At the r²SCAN level, rhombohedral Pt4Zn3Ge4 (R-3m, No. 166) shows a formation enthalpy of -0.4 eV atom⁻¹.
According to HSE, LaInS2 (R-3m) has a formation enthalpy of -1.6 eV atom⁻¹.
At the r²SCAN level, tetragonal Ca2PaRu2 (I4/mmm, No. 139) shows a formation enthalpy of -0.3 eV atom⁻¹.
According to r²SCAN+rVV10, tetragonal Mg4VS5 (I4/m, No. 87) has a formation enthalpy of -1.6 eV atom⁻¹.
According to r²SCAN+rVV10, Hf6AgHg (Pm-3) has a formation enthalpy of 0.0 eV atom⁻¹.
At the r²SCAN level, tetragonal Ba2LuSi2O2Se4F3 (P4/mmm, No. 123) shows a formation enthalpy of -2.5 eV atom⁻¹.
According to r²SCAN, Cr4Nb9S16 (C2) has a formation enthalpy of -1.2 eV atom⁻¹.
According to r²SCAN+rVV10, MgZn3S4 (P-43m) has a formation enthalpy of -1.1 eV atom⁻¹.
According to r²SCAN, monoclinic Ir9O (P2_1/m, No. 11) has a formation enthalpy of 0.0 eV atom⁻¹.
According to r²SCAN, rhombohedral MnCo3Si4 (R3, No. 146) has a formation enthalpy of -0.4 eV atom⁻¹.
At the HSE level, tetragonal Li2YAlO4 (I-42m, No. 121) shows a formation enthalpy of -2.9 eV atom⁻¹.
According to GGA-PBEsol, orthorhombic TaSn2 (Fddd, No. 70) has a formation enthalpy of -0.1 eV atom⁻¹.